the gas-phase ion-pair formation e⁻ + SiMe3Cl → SiMe2Cl⁺ + CH3⁻ + e⁻ by CCSD(T)//ωB97X-D3(BJ) (remark: not checked against measurements) => thermodynamic threshold energy at 0 K 10.64 eV
an interstitial N2 molecule in amorphous In-Zn oxide (In:Zn = 1:2), at a site beside a void where it rests at charge 0 as an N2 molecule, with N bonded to In at 2.40 Å, and N bonded to Zn at 2.35 Å, Fermi level at the conduction band minimum, against N2 gas by hybrid DFT (HSE06) (remark: a learned potential made the glass; not checked against measurements; without dispersion; one site in one model) => E_form, charge state 0 1.64 eV
Cu at the coincidence heterointerface of Rh(111) on Si-terminated 3C-SiC(111), solute on the most compressed Rh site, one per 0.75 nm², 4:3 cell match, 30° rotation, SiC strain 0.7% and 0.7% by DFT (r2SCAN) (remark: not checked against measurements; an idealized interface, with no sites tried inside the SiC) => dopant or impurity segregation energy, bulk Rh substitutional site as zero (negative if trapped) -0.14 eV
*AlHCl₂ → *AlHCl + *Cl on the Al/Ir-terminated IrAl(110) facet by rev-vdW-DF2 => d(Al–Cl) at the transition state for the bond being cleaved 2.75 angstrom, TS imaginary mode frequency with a frozen slab (absolute value) 102 cm^-1, transition-state net Bader charge of the adsorbate 0.35 e, ZPE difference between transition state and initial state -0.01 eV
amorphous Si3N4 with 4.3 F and 4.3 NH per nm², surface N atom (bonded to 3 Si; 2.1 Å below the surface's top heavy atom; one of 11 alike) by r2SCAN ΔSCF on r2SCAN+rVV10 geometries (remark: its lab check passed, but had no case like this; one small patch, and a learned potential made the glass; the surface is metastable, as it has a lower form) => N 1s ionization potential (IP, relative to vacuum, aligned to one experimental line) 403.18 eV, XPS chemical shift of N 1s from the substrate component 0.36 eV, N 1s initial-state shift vs. the substrate line 0.23 eV, N 1s XPS shift due to final-state effects, measured from the substrate's own peak 0.13 eV
reaction Si(CH₃)₄ + HF → CH₄ + SiF(CH₃)₃ in aqueous solution, solutes in molecular (undissociated) form, 1 M in pure water, implicit solvation only by ωB97M-V/C-PCM//B3LYP-D4 (remark: checked against only a few measurements) => Gibbs free energy change for the reaction at 25 °C -148.1 kJ mol⁻¹
reaction IrH(PF₃)₃* → IrH(PF₃)₂* + PF₃* on Si-terminated IrSi(011) (axes b < a < c) by harmonic transition-state theory on rev-vdW-DF2 (remark: this method missed its lab check on barriers) => log10 of the rate constant of the forward reaction in s⁻¹ at 200 °C 4.0, log10 of the rate constant of the forward reaction in s⁻¹ at 300 °C 5.7, log10 of the rate constant of the forward reaction in s⁻¹ at 400 °C 6.9, log₁₀(k_−1/s⁻¹), reverse step, per site with θ = 1 for each reacting adsorbate, T = 300 °C -1.4
3C-SiC (space group F4̄3m, no. 216), F in an interstitial position (Fᵢ), defect charge -1, carrier-phonon scattering not included by HSE06 (partly with r2SCAN force constants) + T-matrix and Boltzmann transport (remark: the same calculation in r2SCAN missed its lab check on dopants that give free carriers; the defect's scattering is probably a little low; may not be converged in the phonon mesh) => n_defect for a 10% reduction in κ_L at 300 K 1.1e+19 cm^-3, n_defect for a 50% reduction in κ_L at 300 K 1.9e+20 cm^-3